Simulation summary

When Ba$_{2}$Nb$_{5}$O$_{9}$ [P4/mmm] is calculated with PBEsol, the density of states within about 0.4 eV of the Fermi energy is 0.202 states/eV per atom.

We ran SevenNet-0 (machine-learned potential) on Cd$_{4}$MgS$_{3}$TeSe [Cm] and found that its VRH shear modulus G is 13.68 GPa, its E$_{VRH}$ is 37.27 GPa, its maximum phonon frequency at Γ (simulation cell) is 316.3 cm-1, its mixing enthalpy with respect to Cm Cd$_{4}$MgS$_{3}$Te$_{2}$ and Cm Cd$_{4}$MgS$_{3}$Se$_{2}$ is 5.217 meV per atom, its Poisson's ratio from the Hill-averaged bulk and shear moduli is 0.363 and its longitudinal acoustic velocity (polycrystalline average) is 3.722 km/s.

We ran r2SCAN on In$_{2}$B$_{4}$SbAs$_{5}$ [Cm] and found that its density of states within about 0.4 eV of the Fermi energy is 0.244 states/eV per atom.

When As substituting for Te (site 1 of 5) in Mg$_{2}$Cd$_{4}$SeTe$_{5}$ [P3m1] (1 in 15) is calculated with PBEsol+D3 (remark: doubtful), the total magnetic moment per cell is 0.432 Bohr magnetons and the maximum spin magnetic moment on a single atom is 0.126 Bohr magnetons.

We ran mBEEF on the BaSrAl$_{2}$(110) surface [Cmcm] (8.8 Å film) and found that its E$_{vac}$ − E$_{F}$ is 2.85 eV.

We ran PBEsol on Cu substituting for Ge in WGe$_{2}$ [I4/mmm] (1 in 18) and found that its a-axis length is 3.292 Å, its c lattice constant is 8.204 Å, its average of the 10 shortest interatomic distances from the doping site is 2.683 Å and its volume change per atom is -0.628 %.

We ran r2SCAN on MgTi$_{2}$C [P6$_{3}$/mmc] and found that its density of states within about 0.2 eV of the Fermi energy is 0.674 states/eV per atom.

We ran PBEsol on the Zr$_{4}$CuC$_{2}$N(11$\bar{2}$0) surface [R$\bar{3}$m] (8.2 Å film) and found that its surface energy is 2.59 J m-2.

When Mn4GaGe [Cmcm] is calculated with PBEsol, the volume per atom is 12.5 Å³ per atom.

When a 2D slab of SnWMoS$_{6}$ [Cm] (2 layers) is calculated with LDA, the valence band maximum below the vacuum level is 5.64 eV.

When the K$_{2}$CuVSe$_{4}$(100) surface [Fddd] (4.2 Å film) is calculated with r2SCAN, the maximum spin magnetic moment on a single atom is 2.461 Bohr magnetons.

We ran HSE12s+SOC on the AlB$_{2}$P$_{2}$As(100) surface [C2] (5.1 Å film) and found that its calculated VBM–CBM gap is 0.70 eV.

When the WPd$_{12}$(001) surface [Im$\bar{3}$] (7.3 Å film) is calculated with vdW-DF3-opt2 (remark: doubtful: it includes the strain energy of another functional's geometry), the surface energy is 2.03 J m-2.

When the (11-20) surface of Pd2Cu7 [P-31m] (4.5 Å film) is calculated with HSE06 (remark: doubtful), the E$_{vac}$ − E$_{F}$ is 4.53 eV.

When Pt substituting for Ru in RuSn$_{2}$ [I4/mcm] (1 in 8) is calculated with r2SCAN, the density of states within about 0.4 eV of the Fermi energy is 0.534 states/eV per atom.

We ran r2SCAN on the Li$_{6}$AsSb(11$\bar{2}$0) surface [P$\bar{6}$m2] (11.2 Å film) and found that its conduction band minimum below the vacuum level is 3.19 eV.

When Ga$_{4}$AlP$_{3}$Sb$_{2}$ [Cm] is calculated with HSE06, the heat of formation is -0.39 eV atom⁻¹.

We ran PBEsol on the Cu$_{3}$Al$_{2}$(10$\bar{1}$1) surface [R$\bar{3}$m] (4.7 Å film) and found that its surface energy is 1.53 J m-2.

We ran PBEsol+DMFT on Ti3Cr3CN5 [P3m1] (remark: not the ground state) and found that its largest paramagnetic-state d-shell local moment at long times is 2.800 Bohr magnetons and its largest instantaneous d-electron local moment is 3.042 Bohr magnetons.

We ran HSE06 on the (10-10) surface of FeIrGa [P-62m] (4.1 Å film) and found that its net magnetization is 1.30 μB/atom.

When a sheet of InSbSe [Cm] (1 layer) is calculated with HSE06+D3, the calculated VBM–CBM gap is 2.04 eV.

When O substituting for N (next to 3 Al and 1 Sc) in Sc$_{3}$GaAl$_{2}$N$_{6}$ [Cm] (16.7% O) is calculated with LDA, the calculated maximum gap around the Fermi energy is 1.778 eV and the calculated E$_{LUMO}$ − E$_{HOMO}$ is 0.000 eV.

When ZrBrCl [P2$_{1}$/m] is calculated with HSE03, the calculated smallest direct gap is 0.725 eV and the orientationally averaged effective hole mass (harmonic average) is 0.910 m_0.

When the perovskite LaYO$_{3}$(100) surface (9.1 Å film) is calculated with HISS (remark: doubtful: it includes the strain energy of another functional's geometry), the surface energy is 1.15 J m-2.

When Mo$_{2}$CoNi [I4/mmm] is calculated with SevenNet-0 (machine-learned potential), the bulk modulus B is 267 GPa.

When Hf$_{4}$PdPtNi$_{2}$Si$_{4}$ [Pm] is calculated with HSE06, the orientationally averaged effective hole mass (harmonic average) is 0.542 m_0, the VRH shear modulus G is 81.63 GPa, the E$_{VRH}$ is 210.0 GPa, the mixing enthalpy with respect to R3m Hf$_{2}$PtNiSi$_{2}$ and R3m Hf$_{2}$PdNiSi$_{2}$ is 0.354 meV per atom, the Poisson's ratio from the Hill-averaged bulk and shear moduli is 0.287 and the longitudinal acoustic velocity (polycrystalline average) is 5.220 km/s.

When AgBC$_{4}$N$_{4}$ [P$\bar{4}$3m] is calculated with r2SCAN, the VRH shear modulus G is 2.58 GPa, the E$_{VRH}$ is 7.56 GPa, the elastic modulus C$_{11}$ is 38.19 GPa, the elastic modulus C$_{12}$ is 35.86 GPa, the elastic modulus C$_{44}$ is 4.35 GPa and the Poisson's ratio from the Hill-averaged bulk and shear moduli is 0.466.

When Zr$_{4}$C$_{2}$O [C2/m] is calculated with LDA, the density of states within about 0.2 eV of the Fermi energy is 0.360 states/eV per atom.

When a neutral Se vacancy defect in a sheet of VSe$_{2}$H (48-atom cell, from the pure elements) is calculated with PBEsol, the defect formation enthalpy ΔH$_{f}$ is 1.82 eV.

We ran AM05 on Ti substituting for Sc in CsCl-type ScCo (1 in 16) (remark: doubtful: the moment doesn't fit the electron count, so bands are partly filled on this k-mesh) and found that its total magnetic moment per cell is 1.96 Bohr magnetons and its maximum spin magnetic moment on a single atom is 0.215 Bohr magnetons.

When the (11-20) surface of BaRhZn2 [R3m] (4.4 Å film) is calculated with r2SCAN, the density of states within about 0.2 eV of the Fermi energy is 0.364 states/eV per atom.

We ran PBEsol on Al$_{2}$Ga$_{4}$P$_{5}$As [P1] and found that its H$_{V}$ (empirical estimate) is 7.371 GPa, its longitudinal acoustic velocity (polycrystalline average) is 6.260 km/s, its transverse acoustic velocity v$_{T}$ in polycrystalline form is 3.596 km/s and its Debye characteristic temperature from elastic data is 433.6 K.